Computed values

At the DFT-HSE06 level, Cs$_2$InCrI$_6$ (Fm$\bar{3}$m) (remark: not the ground state) shows a ΔE$_f$ of -1.14 eV atom⁻¹.
At the SevenNet-l3i5 (machine-learned potential) level, SmLa$_2$O$_4$Cl (P4/mmm) shows a ΔE$_f$ of -3.28 eV atom⁻¹.
At the WC level, MnFe5Al4 (P4/mmm) (remark: doubtful: it includes the strain energy of another functional's geometry) shows a ΔE$_f$ of -0.28 eV atom⁻¹.
According to DFT-r2SCAN, Mg5Co6Al (Immm) has a ΔE$_f$ of 0.15 eV atom⁻¹.
At the TM level, Co6HfTaTiSi6 (Fmm2) (remark: doubtful: it includes the strain energy of another functional's geometry) shows a ΔE$_f$ of -0.72 eV atom⁻¹.
At the SCAN+rVV10 level, In$_3$P$_2$As (P$\bar{4}$m2) (P$\bar{4}$m2 configuration, 22% heteroatomic pairs) (remark: doubtful: it includes the strain energy of another functional's geometry) shows a ΔE$_f$ of -0.30 eV atom⁻¹.
According to r2SCAN-L, NbTaGe (I4/mmm) has a ΔE$_f$ of -0.30 eV atom⁻¹.
According to SevenNet-l3i5 (machine-learned potential), C4H7I2NS2 (Cc) has a ΔE$_f$ of -0.15 eV atom⁻¹.
At the MACE-MPA-0 (machine-learned potential) level, SrPt4Bi6 (C2/c) shows a ΔE$_f$ of -0.38 eV atom⁻¹.
At the DFT-PBEsol level, GaAlBP$_3$ (Cm) shows a ΔE$_f$ of -0.33 eV atom⁻¹.
According to rVV10, SnGeS3 (P-31m) has a ΔE$_f$ of -0.42 eV atom⁻¹.
According to DFT-PBEsol, MgBi2O6 (Cmmm) has a ΔE$_f$ of -1.30 eV atom⁻¹.
According to DFT (LDA), Mo$_4$CrW$_5$Co$_2$ (C2/m) (remark: doubtful: it includes the strain energy of another functional's geometry) has a ΔE$_f$ of 0.27 eV atom⁻¹.
At the DFT (LDA) level, diphosphorus trisulfide (P2$_1$/c) (remark: doubtful: it includes the strain energy of another functional's geometry) shows a ΔE$_f$ of -0.23 eV atom⁻¹. When P2S3 (phase not stated) is measured, the formation enthalpy is -19.2 kcal/mol (relative to white phosphorus).
According to DFT-PBE, Pr$_2$CrGa$_2$ (C2/m) has a ΔE$_f$ of -0.29 eV atom⁻¹.
According to DFT-r2SCAN, Ca$_2$TaPt$_4$Si$_3$ (P$\bar{4}$m2) has a ΔE$_f$ of -0.92 eV atom⁻¹.